Simulation summary

An O atom (bonded to 1 Ga and 2 Zn; 3.72 Å from the defect) at an O vacancy (charge 0; the missing O was bonded to 1 In and 3 Zn; nearest metals In at 1.8 Å, Zn at 1.9 Å, Zn at 2.1 Å, Zn at 2.7 Å and Zn at 3.7 Å) in amorphous In-Ga-Zn oxide (In:Ga:Zn = 5:1:6) was studied in HSE06 on r²SCAN geometries (remark: such values missed their lab check; a learned potential made the glass), where its electric quadrupole coupling constant C_Q of the O-17 nucleus equals 4.01 MHz. An O atom (bonded to 2 In, 1 Ga and 1 Zn; 2.76 Å from the defect) at an O vacancy with one H 6.0 Å away (charge -1; as H on metal; the missing O was bonded to 1 In and 2 Ga; the metals nearest to the vacant site are In at 2.0 Å, Zn at 2.3 Å, Ga at 2.5 Å, Ga at 3.0 Å and In at 3.1 Å) in a-In–Ga–Zn–O with cation ratio In:Ga:Zn = 2:3:1 was studied in HSE06 on r²SCAN geometries (remark: such values missed their lab check; a learned potential made the glass; it may ionize in a larger cell; metals trap two of the electrons, and in HSE06 such forms are almost never as stable as charge +1), where its electric quadrupole coupling constant C_Q of the O-17 nucleus equals 3.23 MHz. Within r2SCAN, an O atom (bonded to 2 In and 1 Ga; 2.69 Å from the defect) at interstitial H (charge -1; as H on metal; nearest metals In at 1.8 Å, In at 2.2 Å, In at 2.5 Å, Ga at 3.0 Å and Ga at 3.2 Å) in amorphous In-Ga oxide (In:Ga = 1:1) (remark: such values missed their lab check; a learned potential made the glass; usually not the lowest form at this charge) is found to have an electric quadrupole coupling constant C_Q of the O-17 nucleus of -3.17 MHz and an electric field gradient asymmetry parameter of 0.88. An O atom (neighbours Zn at 1.93 Å (which has 4 O), Zn at 1.94 Å (3 O), Zn at 2.15 Å (4 O), In at 2.22 Å (5 O); 2.66 Å from the defect) at an O vacancy holding one H (charge +1; as H on metal; the missing O was bonded to 1 In and 3 Zn; nearest metals In at 1.8 Å, Zn at 2.1 Å, Zn at 2.3 Å, Zn at 3.1 Å and Zn at 3.3 Å) in amorphous InZnO_x (In/Zn = 1/1) was studied in r2SCAN (remark: such values missed their lab check; a learned potential made the glass; includes a lasting rearrangement of the glass), where its electric quadrupole coupling constant C_Q of the O-17 nucleus equals -3.44 MHz and its electric field gradient asymmetry parameter equals 0.58. Within HSE06 on r²SCAN geometries, an O atom (bonded to 4 In; 2.67 Å from the defect) at an O vacancy with one H 2.5 Å away (charge -1; as H on metal; the missing O was bonded to 4 In; the metals nearest to the vacant site are In at 1.6 Å, In at 1.9 Å, In at 2.4 Å, In at 2.6 Å and Zn at 3.6 Å) in amorphous In-Zn oxide (In:Zn = 2:1) (remark: such values missed their lab check; a learned potential made the glass; it may ionize in a larger cell; metals trap two of the electrons, and in HSE06 such forms are almost never as stable as charge +1) is found to have an electric quadrupole coupling constant C_Q of the O-17 nucleus of -2.31 MHz. An O atom (bonded to 3 In and 1 Ga at 2.00 to 2.21 Å) in amorphous In-Ga oxide (In:Ga = 2:1) (defect-free, quenched sample 7) was studied in HSE06 on r²SCAN geometries (remark: such values missed their lab check; a learned potential made the glass), where its electric quadrupole coupling constant C_Q of the O-17 nucleus equals -2.84 MHz. Within HSE06 on r²SCAN geometries, an O atom (bonded to 1 In and 3 Zn; 3.36 Å from the defect) at an O vacancy (charge 0; the missing O was bonded to 4 Zn; nearest metals Zn at 1.2 Å, Zn at 1.5 Å, Zn at 2.6 Å, Zn at 3.0 Å and Zn at 3.0 Å) in amorphous InZnO_x (In/Zn = 1/3) (remark: such values missed their lab check; a learned potential made the glass; it may ionize in a larger cell; includes a lasting rearrangement of the glass) is found to have an electric quadrupole coupling constant C_Q of the O-17 nucleus of -3.53 MHz. An O atom (bonded to 2 In and 1 Ga; 3.86 Å from the defect) at an O vacancy (charge +2; the missing O was bonded to 1 In and 2 Ga; nearest metals Ga at 1.9 Å, Ga at 2.1 Å, In at 2.1 Å, In at 3.3 Å and Ga at 3.5 Å) in a-In–Ga–Zn–O with cation ratio In:Ga:Zn = 3:2:1 was studied in LAK on r²SCAN geometries (remark: such values missed their lab check; a learned potential made the glass; includes a lasting rearrangement of the glass; the sign means little, as η is near 1), where its electric quadrupole coupling constant C_Q of the O-17 nucleus equals 5.17 MHz. Within HSE06 on r²SCAN geometries, an O atom (bonded to 4 In at 2.14 to 2.33 Å) in amorphous InGaO_x (In/Ga = 3/1) (defect-free, quenched sample 8) (remark: such values missed their lab check; a learned potential made the glass) is found to have an electric quadrupole coupling constant C_Q of the O-17 nucleus of 1.27 MHz. An O atom (bonded to 2 Ga and 1 Zn at 1.83 to 1.99 Å) in amorphous GaZnO_x (Ga/Zn = 5/1) (defect-free, quenched sample 6) was studied in HSE06 on r²SCAN geometries (remark: such values missed their lab check; a learned potential made the glass), where its electric quadrupole coupling constant C_Q of the O-17 nucleus equals 5.09 MHz. An O atom (bonded to 2 In and 1 Ga at 1.83 to 2.15 Å) in a-In–Ga–Zn–O with cation ratio In:Ga:Zn = 1:3:2 (defect-free, quenched sample 6) was studied in r2SCAN (remark: such values missed their lab check; a learned potential made the glass), where its electric quadrupole coupling constant C_Q of the O-17 nucleus equals 6.53 MHz and its electric field gradient asymmetry parameter equals 0.42. Within LAK on r²SCAN geometries, an O atom (bonded to 3 Ga; 2.55 Å from the defect) at an O vacancy holding one H (charge -1; as H on metal; the missing O was bonded to 3 Ga; nearest metals Ga at 1.6 Å, Ga at 1.9 Å, Ga at 2.1 Å, Ga at 3.2 Å and Ga at 3.4 Å) in amorphous Ga2O3 (remark: such values missed their lab check; a learned potential made the glass; metals trap two of the electrons) is found to have an electric quadrupole coupling constant C_Q of the O-17 nucleus of 5.74 MHz.